DFT results

Compound; Case; Functional; Remark; Result
O at the Ru(0001)/β-Si₃N₄(0001) coincidence interface; substituting for Ru 0.2 Å from the interface plane, one solute atom per 1.58 nm², matched at 25:3 surface cells, rotated by 30°, Si3N4 strained by 2.6% and 2.6%; r2SCAN meta-GGA; "not checked against measurements; an idealized interface, with no sites tried inside the Si3N4; the solute relaxes over 1 Å off that site"; segregation energy relative to an interstitial site in bulk Ru (negative = favorable segregation) -3.13 eV
N at the coincidence interface of Ru(0001) with bcc Ta(110); most stable interstitial site, one solute atom per 0.76 nm², matched at 6:5 surface cells, rotated by 19.5°, Ta strained by 0.2% and -1.8%; r2SCAN meta-GGA; "not checked against measurements; an idealized interface, with no sites tried inside the Ta"; segregation energy relative to an interstitial site in bulk Ru (negative = favorable segregation) -3.80 eV
C at the [11̄00](112̄3) STGB in hcp Ru (tilt axis [11̄00], boundary plane (112̄3)); most stable interstitial site, one solute atom per 0.83 nm²; r2SCAN meta-GGA; this method missed its lab check; segregation energy relative to an interstitial site in bulk Ru (negative = favorable segregation) -1.21 eV
O at the coincidence interface of Ru(0001) with O-terminated α-quartz SiO2(0001); one solute atom per 0.82 nm², matched at 13:4 surface cells, rotated by 13.9°, SiO2 strained by -0.9% and -0.9%; DFT (PBEsol); "not checked against measurements; an idealized interface, with no sites tried inside the SiO2"; segregation energy from interstitial solution in bulk ruthenium to the energetically most favourable site (negative if bound) -3.61 eV
C at the coincidence interface of Ru(0001) with Ta-terminated WC-type TaN(0001); one solute atom per 1.01 nm², matched at 16:13 surface cells, rotated by 13.9°, TaN strained by 2.2% and 2.2%; DFT (PBEsol); "not checked against measurements; an idealized interface, with no sites tried inside the TaN"; segregation energy from interstitial solution in bulk ruthenium to the energetically most favourable site (negative if bound) -2.26 eV
N at the coincidence interface of Ru(0001) with N-terminated wurtzite AlN(000-1); one solute atom per 0.76 nm², matched at 4:3 surface cells, rotated by 30°, AlN strained by 0.5% and 0.5%; r2SCAN meta-GGA; "not checked against measurements; an idealized interface, with no sites tried inside the AlN"; segregation energy from interstitial solution in bulk ruthenium to the energetically most favourable site (negative if bound) -0.63 eV
interfacial C in the Ru(0001)/N-TiN(111) coincidence interface (N-terminated TiN); substituting on the most compressed Ru site, one solute atom per 1.01 nm², matched at 16:13 surface cells, rotated by 13.9°, TiN strained by 0.3% and 0.3%; r2SCAN meta-GGA; "not checked against measurements; an idealized interface, with no sites tried inside the TiN"; segregation energy relative to an interstitial site in bulk Ru (negative = favorable segregation) 0.56 eV